H3PO4-mediated Si–N bond breaking with H3O⁺ participation in the SiF3-NHSiH3 cluster model of SiN_x in aqueous media, 1 M pre-complexed etchant, +3 explicit H2O, associative route; ωB97M-V/SMD//B3LYP-D4 (remark: this method missed its lab check; the change with temperature is unreliable; ωB97M-V's Si-N barriers are far below those from measured etch rates); Gibbs free energy barrier at 160 °C (largest rise from the reactants or any preceding minimum): 70.5 kJ mol⁻¹; common logarithm of the transition-state theory (TST) rate per bond per second with 1 molar pre-associated etchant at 160 °C: 4.5